With LDA, we obtain for orthorhombic CaCoNiSi2 (Imma) an electronic density of states near the Fermi level (within about 0.4 eV) of 0.623 states/eV per atom.
Calculations on trigonal NbW3S3Se5 (P3m1) (under biaxial strain of -1% in the (0001) plane) with rev-vdW-DF2 yield an electronic density of states near the Fermi level (within about 0.4 eV) of 0.279 states/eV per atom, an elastic strain energy of 3.188 meV atom⁻¹ and an average in-plane normal stress (+ tensile, − compressive) of -2.425 GPa.
Calculations on orthorhombic ZrCoSi (Pnma) (under biaxial strain of +2.4% in the (010) plane) with HSE06 yield an electronic density of states near the Fermi level (within about 0.4 eV) of 0.469 states/eV per atom, an elastic strain energy of 16.45 meV atom⁻¹ and an average in-plane normal stress (+ tensile, − compressive) of 7.264 GPa.
Calculations on tetragonal Cr2NiAg (P4/mmm) with HSE06 yield an electronic density of states near the Fermi level (within about 0.4 eV) of 0.592 states/eV per atom and a largest on-site spin moment of 3.563 Bohr magnetons.
With HSE12s, we obtain for orthorhombic GdScCu4 (Pmna) an electronic density of states near the Fermi level (within about 0.4 eV) of 0.550 states/eV per atom, a spin polarisation of the electronic states near the Fermi level of 4.03 % and a largest on-site spin moment of 7.214 Bohr magnetons.
Calculations on Hf8Ru3Pd (P4/mmm) with r²SCAN yield an electronic density of states near the Fermi level (within about 0.4 eV) of 0.849 states/eV per atom, a Hill shear modulus of 73.68 GPa, a Young's modulus (Voigt–Reuss–Hill average) of 190.5 GPa, a C11 of 285.7 GPa, a C12 of 87.98 GPa and a C13 of 107.8 GPa.
With HSE06, we obtain for PtMn (P4/mmm) (+2.25% uniaxial strain along [100], other dimensions held) (remark: doubtful: the run may have ended in a false, metastable or unconverged electronic or spin state) an electronic density of states near the Fermi level (within about 0.4 eV) of 0.240 states/eV per atom and a largest on-site spin moment of 4.439 Bohr magnetons. In experiments on unstrained PtMn (P4/mmm), the ordered moment is 4.3 μB (for Mn, neutron diffraction).
Calculations on Ti3MoSi4C8 (R3m) (at 6 GPa) with PBEsol yield an electronic density of states near the Fermi level (within about 0.4 eV) of 0.227 states/eV per atom.
Calculations on tetragonal ScTiRu6B (P4/nmm) with LAK yield an electronic density of states near the Fermi level (within about 0.4 eV) of 1.074 states/eV per atom.
Calculations on tetragonal Ca2ScPt7P3 (I-4m2) with HSEsol yield an electronic density of states near the Fermi level (within about 0.4 eV) of 0.230 states/eV per atom.
With HISS, we obtain for Be8Ta3Ti (Fmmm) an electronic density of states near the Fermi level (within about 0.4 eV) of 0.249 states/eV per atom.
With r²SCAN, we obtain for tetragonal Fe2NiZnC (P4/mmm) (↑↑↓ spin order) an electronic density of states near the Fermi level (within about 0.4 eV) of 0.537 states/eV per atom, a spin polarisation of the electronic states near the Fermi level of -21.50 % and a largest on-site spin moment of 2.345 Bohr magnetons.
Calculations on monoclinic C16H8F2N2Se2 (P2_1/c) with rVV10 yield an electronic density of states near the Fermi level (within about 0.4 eV) of 0.089 states/eV per atom.
With WC, we obtain for tetragonal TaRu2Al2Ge (I4/mmm) an electronic density of states near the Fermi level (within about 0.4 eV) of 0.437 states/eV per atom.
Calculations on BeCu2PbTe4 (P1) with HSE06 yield an electronic density of states near the Fermi level (within about 0.4 eV) of 0.223 states/eV per atom.
With r²SCAN, we obtain for tetragonal CoIn2Ni9 (P4/mmm) an electronic density of states near the Fermi level (within about 0.4 eV) of 0.852 states/eV per atom, a spin polarisation of the electronic states near the Fermi level of -63.47 % and a largest on-site spin moment of 2.156 Bohr magnetons.
Calculations on orthorhombic Hf3Zr2TiAu6 (Cmm2) with r2SCAN+D3(BJ) yield an electronic density of states near the Fermi level (within about 0.4 eV) of 0.487 states/eV per atom.
Calculations on monoclinic Sc6Fe3Zn3BC2 (C2/m) with r²SCAN yield an electronic density of states near the Fermi level (within about 0.4 eV) of 0.423 states/eV per atom.
Calculations on monoclinic La4Bi3Te (P2/c) (under biaxial strain of +1% in the (100) plane) with HISS yield an electronic density of states near the Fermi level (within about 0.4 eV) of 0.267 states/eV per atom, an elastic strain energy of 1.866 meV atom⁻¹ and an average in-plane normal stress (+ tensile, − compressive) of 0.828 GPa.
With HSE06, we obtain for orthorhombic Ag5In2 (Cccm) an electronic density of states near the Fermi level (within about 0.4 eV) of 0.275 states/eV per atom.
With r²SCAN, we obtain for monoclinic In2GaAs3 (C2/m) an electronic density of states near the Fermi level (within about 0.4 eV) of 0.304 states/eV per atom.
Calculations on orthorhombic Ag3GeS4 (Pmn2_1) (-1% [001] uniaxial strain) with PBEsol yield an electronic density of states near the Fermi level (within about 0.4 eV) of 0.565 states/eV per atom, an elastic strain energy of 0.483 meV atom⁻¹ and a uniaxial stress σ (positive in tension) of -0.681 GPa.
Calculations on Sn2Si4C3Ge3 (Pmm2) (+2% biaxial strain in the (010) plane, other dimensions held) with TPSS yield an electronic density of states near the Fermi level (within about 0.4 eV) of 0.042 states/eV per atom.
With HSE06, we obtain for orthorhombic Ti3Rh6SnPb2 (Immm) (in the unit cell of Ti3Rh6SnGe2) an electronic density of states near the Fermi level (within about 0.4 eV) of 0.241 states/eV per atom.